Computed values

HSE06 ΔSCF on r2SCAN+rVV10 geometries run on α-quartz SiO2(0001) with 9.7 geminal silanols per nm², B atom (bonded to 3 Cl, and to O of the surface) of intact adsorbed BCl3, coverage 0.70 per nm² (remark: its lab check passed, but had no case like this) finished: core-level B 1s binding energy (from the vacuum level of the adsorbate-free surface, calibrated to one measured line) = 198.74 eV
r2SCAN ΔSCF on r2SCAN+rVV10 geometries run on Si(100)-2×1 surface saturated with H–Si–Si–OH dimers, all oriented the same way within a row, B atom (bonded to 3 H, and to O of the surface) of intact adsorbed BH3, coverage 0.85 per nm² (remark: its lab check passed, but had no case like this) finished: core-level B 1s binding energy (from the vacuum level of the adsorbate-free surface, calibrated to one measured line) = 193.47 eV
HSE06 ΔSCF on r2SCAN+rVV10 geometries run on amorphous Al2O3 with 7.2 OH per nm², B atom (bonded to 3 F, and to O of the surface) of intact adsorbed BF3, coverage 0.90 per nm² (remark: its lab check passed, but had no case like this; one small patch, and a learned potential made the glass; the surface is metastable, as it has a lower form; a bond of the surface opens) finished: core-level B 1s binding energy (from the vacuum level of the adsorbate-free surface, calibrated to one measured line) = 199.58 eV